{"compound": "(EtCp)2Ru adsorbed on clean W(110)", "system": "coverage 0.88 × 10¹⁴ cm⁻², molecular state", "method": "vdW-DF2", "remark": "the same calculation in r2SCAN+rVV10 missed its lab check; partly dissociated, with a bond stretched by over 18%", "adsorption energy (negative if bound) [eV]": -2.09}
{"compound": "hexagonal GaN", "system": "complex formed by gallium-site calcium and a fluorine interstitial defect, charge -1, C1 symmetry, local vibrational mode: the 8th highest of 9, in a phonon gap", "method": "r2SCAN meta-GGA", "share of the mode's kinetic energy (on an N 2.33 Å from the defect's F)": 0.02, "angle of the motion from the c axis (for the defect's F) [degrees]": 72}
{"compound": "ScF3(100), fivefold site", "system": "ligand transfer F* + HCl → Cl* + HF, which hands Cl to a top Sc atom (originally bonded to 5 F), 1.62 nm² slab cell", "method": "HSE06-D3(BJ)//r2SCAN+rVV10", "remark": "not checked against measurements", "energy of the most strongly bound state found (relative to the separated reactants) [eV]": -1.21, "reaction energy (from the most strongly bound state found to the separated products) [eV]": 1.25}
{"compound": "LaCl3(10-10)", "system": "ligand transfer Cl* + HCOOH → HCOO* + HCl, which hands HCOO to a top La atom (originally bonded to 8 Cl), 1.96 nm² cell", "method": "ωB97M-V//r2SCAN+rVV10", "remark": "r2SCAN+rVV10 missed its lab check on barriers", "activation barrier (from an intermediate) [eV]": 1.49, "transition-state energy (relative to the separated reactants) [eV]": 0.35, "reverse barrier (from the adsorbed products) [eV]": 0.88}
{"compound": "AlI3* dissociation into AlI2* and I* on Al-terminated Al3Ti(110) with 8.6 preadsorbed Br atoms per nm²", "system": "slab cell with a surface area of 1.4 nm²", "method": "rev-vdW-DF2", "remark": "the layer has a lower arrangement that the search missed; the surface itself rearranges; counts from the reactant's rearranged layer; the top may be too high, as its layer is in a higher form than the reactant's; may include a further rebuilding of the surface", "Al-I distance in the transition state (breaking bond) [Å]": 3.16, "magnitude of the transition state's imaginary frequency (rigid slab) [cm-1]": 33, "net Bader charge on the adsorbate in the transition state [e]": 0.15, "zero-point correction to the forward barrier [eV]": -0.01}
{"compound": "wurtzite AlN", "system": "complex formed by aluminum-site boron and aluminum-site silicon, charge state -1, C1 symmetry", "method": "r2SCAN meta-GGA", "bond length Si-N (the shortest at the defect) [Å]": 1.687, "mean distance from B to 3 N neighbours (for the defect's B) [Å]": 1.674, "net spin moment [μB]": 0}
{"compound": "Re_3 cluster adsorbed on the α-cristobalite SiO2(101) surface at a coverage of 4.9 single silanols/nm²", "system": "minimum-energy configuration found, non-reacted with the surface", "method": "r2SCAN+rVV10", "remark": "this method missed its lab check; may include a change of the surface itself; rests on an intact structure that is metastable against reacting with the surface; the flat form isn't level", "binding energy per atom against isolated adatoms (positive if bound) [eV]": 2.48, "energy to detach one atom as an isolated adatom [eV]": 3.84, "energy per atom relative to the bulk metal [eV]": 5.05, "binding energy per atom against free atoms (positive if bound) [eV]": 2.91}
{"compound": "amorphous In-Ga-Zn oxide (In:Ga:Zn = 3:2:1)", "system": "O atom (neighbours In at 2.02 Å (which has 4 O), In at 2.07 Å (5 O), In at 2.19 Å (5 O); 2.58 Å from the defect) at an O vacancy (charge +2; the missing O was bonded to 4 In; nearest metals In at 2.3 Å, In at 2.5 Å, In at 2.6 Å, In at 2.9 Å and In at 3.2 Å)", "method": "LAK with a full core hole on r2SCAN geometries", "remark": "such values missed their lab check; a learned potential made the glass", "shift of the onset of the O K-edge absorption (relative to the same atom without the defect) [eV]": -0.82, "shift of the centroid of the O K-edge absorption (relative to the same atom without the defect) [eV]": -0.09}
{"compound": "the reaction CH3CH(CH2)CH3* → CH3C(CH2)CH3* + H* on Al-terminated Ni2Al3(10-11)", "method": "harmonic transition-state theory on RPBE//rev-vdW-DF2", "remark": "the barrier may be too low, as DFT didn't follow the whole path", "log10 of the forward rate constant in s⁻¹ (200 °C)": 4.1, "log10 of the forward rate constant in s⁻¹ (300 °C)": 5.7, "log10 of the forward rate constant in s⁻¹ (400 °C)": 6.8, "log10 of the backward rate constant in s⁻¹ (300 °C, per site at unit coverages)": 5.0}
{"compound": "periodic bulk crystal of CuCl", "space_group": "F-43m", "system": "etch reaction CuCl(s) + 2 PEt3(g) → CuCl(PEt3)2(g)", "method": "RPBE//r2SCAN+rVV10", "remark": "only r2SCAN+rVV10 has a lab check's verdict", "overall reaction energy per atom removed [eV]": -1.19}
{"compound": "Li/P co-doped rocksalt GaN with 12.5% Li and 12.5% P on the cation sites", "system": "fully relaxed, single Ga36Li6P6N48 SQS", "method": "r2SCAN+rVV10", "remark": "this method missed its lab check", "energy relative to the wurtzite phase [meV per formula unit]": 599.0}
{"compound": "reaction Cu(cod)* → Cu(cyclo[CH2CH2CHCHCH2CHCHCH])* + H* on Al/Cu-terminated η2-CuAl(001) (axes b < c < a)", "system": "cod: 1,5-cyclooctadiene", "method": "r2SCAN+rVV10//rev-vdW-DF2", "remark": "this method puts whole depositions too far uphill", "reaction energy (each species adsorbed separately) [eV]": 0.64}